DFT results

We ran GGA-PBEsol on RbGaCuP2 (P-4m2, #115) (remark: doubtful) and found that its average DOS within approximately ±0.2 eV of the Fermi level is 0.212 states/eV per atom.

We ran GGA-PBE on AuAgZn6 (R-3m) and found that its average DOS within approximately ±0.2 eV of the Fermi level is 0.221 states/eV per atom.

We ran GGA-PBEsol on Pd3PtAl3Ge (R3, #146) (ε_biax = +0.8% in the (0001) plane) and found that its average DOS within approximately ±0.2 eV of the Fermi level is 0.233 states/eV per atom, its strain energy per atom is 1.499 meV/atom and its mean in-plane stress σ∥ (positive = tensile) is 2.078 GPa.

We ran RPBE on VCrSi2 (P21) and found that its average DOS within approximately ±0.2 eV of the Fermi level is 0.794 states/eV per atom.